| Formula | System | Functional | Remark | net Pt atom uptake per ALD cycle at 300 °C [atoms/nm²] | net Si atom uptake per ALD cycle at 300 °C [atoms/nm²] | net Pt atom uptake per ALD cycle at 400 °C [atoms/nm²] | net Si atom uptake per ALD cycle at 400 °C [atoms/nm²] |
|---|---|---|---|---|---|---|---|
| two-step thermal ALD of PtSi on the Si termination of PtSi(011) (axis convention b < a < c) with the Pt(PF3)4 half-cycle followed by the Si3H8 half-cycle | doses: 10 Pa for 2 s then 100 Pa for 10 s, with 5 s purges | a mean-field microkinetic model on rev-vdW-DF2 (worse than guessing on published processes) | this model missed its lab check; growth from the precursor alone may be false; its growth probably isn't truly self-limited; saturation is unsure, as dense layers rebuild the surface; unlimited, CVD-like growth from an endless supply of gas | 1.2 | 1.2 | 2.0 | 2.0 |